Computed values

Q: What does PBEsol ΔSCF on r²SCAN+rVV10 geometries give for a surface Mo atom (bonded to 10 Mo, and to N and Mo of the adsorbate; 0.1 Å above the adsorbate-free surface's top heavy atom; one of 2 alike) beside intact adsorbed Mo(NMe2)4 on uncovered (110) face of molybdenum (0.89 nm⁻² coverage) (remark: its lab check passed, but had no case like this; partly dissociated, with a bond stretched by over 18%)?
A: The Mo 3d5/2 core-level binding energy relative to EF (calibrated against one experimental peak) is 227.82 eV and the Mo 3d5/2 chemical shift referenced to the substrate's own Mo 3d5/2 line is -0.07 eV.

Task: estimate the RPBE ΔSCF on r²SCAN+rVV10 geometries result for a Mo atom (bonded to 8 C, and to 4 W of the surface) of intact adsorbed Mo(C6H6)2 on uncovered (110) face of tungsten (0.88 nm⁻² coverage) (remark: its lab check passed, but had no case like this; partly dissociated, with a bond stretched by over 18%; its calibration, in a metal, may not carry over; less sure for a transition metal in a compound).
Answer: Mo 3d5/2 core-level binding energy relative to EF (calibrated against one experimental peak) 227.79 eV

Q: What does RPBE ΔSCF on r²SCAN+rVV10 geometries give for a Mo atom (bonded to 5 Cl, and to 4 Ta of the surface) of intact adsorbed MoCl5 on uncovered (110) face of tantalum (0.81 nm⁻² coverage) (remark: its lab check passed, but had no case like this; its calibration, in a metal, may not carry over; at best metastable, as a reacted form is lower; less sure for a transition metal in a compound)?
A: The Mo 3d5/2 core-level binding energy relative to EF (calibrated against one experimental peak) is 227.65 eV.

Task: estimate the PBEsol ΔSCF on r²SCAN+rVV10 geometries result for a Mo atom (in Cl4Mo; bonded to 4 Cl, and to 3 Ti of the surface) of the adsorbed product of the step MoCl5 → MoCl4* + Cl* on uncovered (0001) face of titanium (0.84 nm⁻² coverage) (remark: its lab check passed, but had no case like this; its calibration, in a metal, may not carry over; the product may have lower forms; less sure for a transition metal in a compound).
Answer: Mo 3d5/2 core-level binding energy relative to EF (calibrated against one experimental peak) 227.38 eV

Task: estimate the HSE06 ΔSCF on r²SCAN+rVV10 geometries result for a Mo atom (bonded to 2 O and 2 Cl, and to 2 N of the surface) of intact adsorbed MoO2Cl2 on AlN(10-10), with one NH2 on each top Al and one H on each top N (coverage 1.08 per nm²) (remark: its lab check passed, but had no case like this; its calibration, in a metal, may not carry over; less sure, as electrons probably drifted into a level that the hole pulls down; functionals disagree widely; less sure for a transition metal in a compound).
Answer: Mo 3d5/2 binding energy (referenced to the vacuum level of the adsorbate-free surface, calibrated to one measured line) 236.86 eV

Q: What does HSE06 ΔSCF on r²SCAN+rVV10 geometries give for a Mo atom (in C5MoO5; bonded to 5 C, and to Si and Ge of the surface) of reacted Mo(CO)6 (split into C5MoO5 (on Ge and Si) and CO (on Si)) on pristine Si0.5Ge0.5(100) with buckled dimers in a p(2×2) arrangement (0.82 nm⁻² coverage) (remark: its lab check passed, but had no case like this; one random arrangement of the alloy; its calibration, in a metal, may not carry over; other products may be lower; less sure for a transition metal in a compound)?
A: The Mo 3d5/2 binding energy (referenced to the vacuum level of the adsorbate-free surface, calibrated to one measured line) is 233.31 eV.

Q: What does HSE06 ΔSCF on r²SCAN+rVV10 geometries give for a Mo atom (in Cl2MoO2; bonded to 2 O and 2 Cl, and to 2 F of the surface) of reacted MoO2Cl2 (turned into Cl2FMoO2 (with F from the slab, on F and Ti)) on fluorinated anatase TiO2(101), with 5.2 terminal F and 5.2 bridging F per nm² (coverage 0.86 per nm²) (remark: its lab check passed, but had no case like this; its calibration, in a metal, may not carry over; other products may be lower; less sure, as electrons probably drifted into a level that the hole pulls down; functionals disagree widely; less sure for a transition metal in a compound)?
A: The Mo 3d5/2 binding energy (referenced to the vacuum level of the adsorbate-free surface, calibrated to one measured line) is 240.86 eV.

Q: What does PBEsol ΔSCF on r²SCAN+rVV10 geometries give for a Mo atom (bonded to 6 C) of intact adsorbed Mo(CO)6 on bare (0001)-oriented slab of hexagonal La2O3 (0.83 nm⁻² coverage) (remark: its lab check passed, but had no case like this; its calibration, in a metal, may not carry over; a bond of the surface opens; a little less sure, as it converged slowly; less sure for a transition metal in a compound)?
A: The Mo 3d5/2 binding energy (referenced to the vacuum level of the adsorbate-free surface, calibrated to one measured line) is 232.53 eV.